Calculated properties

Within PET-OMat-S (machine-learned potential), Ge<sub>2</sub>Sn<sub>7</sub>C (space group R3m) is found to have an arithmetic mean of the Voigt and Reuss shear moduli of 19.53 GPa, an aggregate Young's modulus Y (VRH) of 50.87 GPa, a second-order elastic constant C<sub>11</sub> of 67.50 GPa, a second-order elastic constant C<sub>12</sub> of 30.59 GPa, a second-order elastic constant C<sub>13</sub> of 25.66 GPa and a second-order elastic constant C<sub>33</sub> of 88.90 GPa.
Within r²SCAN, NiZrGe (space group P4/nmm) is found to have an E<sub>f</sub> of -0.79 eV/atom.
Within r²SCAN, Cr<sub>3</sub>B<sub>4</sub> (space group Immm) is found to have a DOS within ~0.2 eV of E<sub>F</sub> of 0.596 states/eV per atom.
Within HSE06+D3(BJ), V<sub>2</sub>ZrS<sub>3</sub>Se<sub>3</sub> (space group P3m1) is found to have an E<sub>f</sub> of -1.13 eV/atom.
CaMgS2 (space group P4/mmm) (+1.2% biaxial strain in the (001) plane) was studied in PET-MAD-S 1.6 (machine-learned potential), where its E<sub>strain</sub> equals 2.793 meV/atom and its average in-plane stress (σ<sub>xx</sub> + σ<sub>yy</sub>)/2 (tensile > 0) equals 1.757 GPa.
Within PBEsol, Pb4SiGe3 (space group P3m1) (-2.25% biaxial strain in the (10-10) plane, other dimensions held) is found to have a DOS within ~0.2 eV of E<sub>F</sub> of 0.169 states/eV per atom, an E<sub>strain</sub> of 10.59 meV/atom and an average in-plane stress (σ<sub>xx</sub> + σ<sub>yy</sub>)/2 (tensile > 0) of -2.559 GPa.
MgO<sub>2</sub> (space group Pa-3) ((001) in-plane biaxial strain of -4.5%) was studied in LAK, where its E<sub>strain</sub> equals 43.59 meV/atom and its average in-plane stress (σ<sub>xx</sub> + σ<sub>yy</sub>)/2 (tensile > 0) equals -16.89 GPa.
Within r²SCAN, SrLaPt2Sb2 (space group P-3m1) (remark: without LO-TO splitting) is found to have a highest optical phonon frequency at Γ of 185 cm^-1.
Within PET-MAD-S 1.6 (machine-learned potential), ordered Mo<sub>0.75</sub>W<sub>0.25</sub>Te<sub>2</sub> (space group P-6m2) (remark: doubtful: it includes the strain energy of another functional's geometry) is found to have a formation energy referenced to the P-6m2 phases of MoTe<sub>2</sub> and WTe<sub>2</sub> of 2.404 meV/atom.
CrTaC (space group P3m1) ((11-20) in-plane biaxial strain of +0.75%) was studied in PBEsol, where its lowest zone-center optical phonon frequency (negative if imaginary) equals 197.6 cm^-1.
V<sub>10</sub>ScZr (space group C2/m) was studied in r²SCAN, where its DOS within ~0.4 eV of E<sub>F</sub> equals 1.508 states/eV per atom.
Within GAM, AlCsSi (space group P-6m2) is found to have a lowest zone-center optical phonon frequency (negative if imaginary) of 58.44 cm^-1.
Within r²SCAN, RbBaP (space group P63/mmc) is found to have an E<sub>f</sub> of -0.85 eV/atom.
Al<sub>2</sub>InNP<sub>2</sub> (space group Imm2) (under biaxial strain of +3% in the (001) plane, other dimensions fixed) was studied in EV93, where its computed E<sub>g</sub> (direct) equals 1.171 eV.
Y3CuAl3Ge2 (space group P-62m) was studied in GAM, where its DOS within ~0.2 eV of E<sub>F</sub> equals 0.397 states/eV per atom.
Within r²SCAN, Sr2CaPbTe4 (space group P2/m) is found to have a lowest zone-center optical phonon frequency (negative if imaginary) of 41.10 cm^-1, a mean electronic dielectric constant ε<sub>∞</sub> of 7.013 and an isotropically averaged refractive index n(λ → ∞) of 2.648.
Within HISS, CuAuRb<sub>2</sub>Se<sub>2</sub> (space group C2/m) is found to have a computed E<sub>g</sub> (direct) of 2.674 eV.
Within HSE06, ordered Mo<sub>0.5</sub>W<sub>0.5</sub>O<sub>3</sub> (space group P4/n) is found to have an E<sub>f</sub> of -1.98 eV/atom.
AuPdYMg (space group F-43m) was studied in r²SCAN, where its atomic volume equals 19.7 Å³/atom.
Within HSE06, ordered NaIn<sub>0.5</sub>Ga<sub>0.5</sub>Te<sub>2</sub> (space group I-42m) is found to have a computed E<sub>g</sub> (direct) of 1.364 eV and a harmonic mean of the directional hole effective masses of 0.915 m_e.
In<sub>5</sub>Sb<sub>3</sub>Te<sub>3</sub> (space group Pmm2) was studied in rMS-RPBEl, where its E<sub>f</sub> equals -0.20 eV/atom.
Within TPSS, ordered Sn<sub>0.375</sub>Ge<sub>0.625</sub> (space group Amm2) (remark: doubtful: it includes the strain energy of another functional's geometry) is found to have an E<sub>f</sub> of 0.06 eV/atom.
Within optPBE-vdW, LiBSnO4 (space group I-4) (remark: without LO-TO splitting) is found to have a highest optical phonon frequency at Γ of 873 cm^-1.
AgBa<sub>2</sub>P (space group R-3m) was studied in PBEsol, where its compression modulus equals 24 GPa.